Calculated properties

Ga2Al3P4As (Imm2, no. 44), +2.4% biaxial strain in the (010) plane by LDA => strain energy per atom 12.77 meV atom⁻¹, direction-averaged in-plane stress σip (positive for tension) 4.139 GPa
Zr2MoC2N (P-3m1, no. 164) by r²SCAN => formation energy -1.0 eV atom⁻¹